According to r2SCAN+rVV10 with HSE06 band edges, Fm-3m ZrC(100) on F-43m ZnSe(110) (remark: this method failed a lab check: a barrier's change between two metals on one substrate) has a barrier height ΦBn of 0.811 eV and a barrier height ΦBp of 1.53 eV.

According to DFT-r2SCAN, a La₀.₆Zr₀.₄O₁.₇/4H-SiC gate stack (remark: a learned potential made the glass) has a gate insulator density ρ_ins of 5.72 g/cm3 and an electronic dielectric constant of the gate insulator of 4.25.

According to r2SCAN+rVV10, Pbam Y4C5(110) on Fm-3m NaH(100) (remark: this method failed a lab check: work of separation) has a W_sep of 0.804 J/m^2.

At the r2SCAN+rVV10 level, YCu₅ (0001) [P6/mmm]/Mg₃Sb₂ (10-11) [P-3m1] shows a minimum atom–atom distance between film and substrate of 2.58 Å and an interface dipole potential of 1.35 eV.

At the r2SCAN+rVV10 level, Y₅Si₃ (0001) [P6₃/mcm]/InSe (0001) [P6₃/mmc] shows a minimum atom–atom distance between film and substrate of 2.81 Å and an interface dipole potential of -2.90 eV.

At the DFT-r2SCAN level, amorphous SiO2/HfO2 with an oxide layer of 50% Li and 50% Te (remark: a learned potential made the glass) shows a shift in threshold voltage of -0.940 V, an added thickness of 2.29 Å and a (E − E_crystalline oxide) per cation of -0.496 eV.

At the r2SCAN+rVV10 with HSE06 band edges level, Ir(001) on CaF2(111) (fluorite structure) shows a barrier height ΦBn of 4.76 eV.

According to r2SCAN+rVV10, TiTe₂ (0001) [P-3m1]/MoTe₂ (0001) [P6₃/mmc] has a minimum atom–atom distance between film and substrate of 3.75 Å and an interface dipole potential of 0.166 eV.

According to r2SCAN+rVV10, Fm-3m ThSe(100) on Fm-3m Cu(111) has a W_sep of 1.98 J/m^2, a minimum atom–atom distance between film and substrate of 2.66 Å and a work function of the film minus that of the substrate of -2.36 eV.

At the r2SCAN+rVV10 level, Pt (111) [Fm-3m]/V₂O₅ (001) [P2₁/m] shows a minimum atom–atom distance between film and substrate of 2.03 Å and an interface dipole potential of -1.57 eV.

At the r2SCAN+rVV10 level, SnO₂ (100) [P4₂/mnm]/TlBr (110) [Pm-3m], fit 2 shows a W_sep of 0.502 J/m^2, a minimum atom–atom distance between film and substrate of 2.66 Å and an interface dipole potential of 1.05 eV.

According to r2SCAN+rVV10 with HSE06 band edges, Pm-3m NbIr3(100) on P42/nmc ZrO2(001) (remark: this method failed a lab check: a barrier's change between two metals on one substrate) has a barrier height ΦBn of 0.802 eV and a barrier height ΦBp of 4.89 eV.

At the r2SCAN+rVV10 level, BeIn₆F₈ (space group F-43m) shows a ΔEf of -2.1 eV atom⁻¹.

According to r2SCAN+rVV10, Ta₂GaC (0001) [P6₃/mmc]/CdF₂ (110) [Fm-3m] (remark: this method failed a lab check: work of separation) has a W_sep of 2.47 J/m^2.

According to r2SCAN+rVV10, ZnO (0001)A [P6₃mc]/YOF (0001) [R-3m] has a W_sep of 1.05 J/m^2, a minimum atom–atom distance between film and substrate of 2.15 Å and an interface dipole potential of 0.602 eV.

According to r2SCAN+rVV10, Au(001) on Sr2TiO4(001) (K2NiF4 structure) has a film–substrate separation of 2.53 Å.